C₁₁H₂₃Cl₂NSi₂Ti (P-1, No. 2) by r2SCAN+rVV10 -> mean Bader charge (N) -2.03 e, mean Bader charge (H) 0.04 e, mean Bader charge (Ti) 1.98 e, mean Bader charge (Si) 2.98 e, mean Bader charge (C) -0.51 e, mean Bader charge (Cl) -0.63 e
C₁₄H₂₁NO₃ (P2₁, No. 4) by r2SCAN+SOC -> valence spin splitting 0.00 meV, conduction spin splitting 0.00 meV